Q: What does HSEsol give for the (100) face of tetragonal Pt$_2$Sn (space group I4/mmm) (3.9 Å film) (remark: doubtful: it includes the strain energy of another functional's geometry)?
A: The specific surface energy is 1.56 J/m2.

Task: estimate the r²SCAN result for Si substituting for C in MgSc2CSb (space group P2/m) (1 in 6).
Answer: lattice parameter a 4.402 Å, cell length b 4.651 Å, cell length c 4.641 Å, ⟨d$_{NN}$⟩ (dopant site, 6-fold coordination) 2.457 Å and volumetric strain based on volume per atom 5.076 %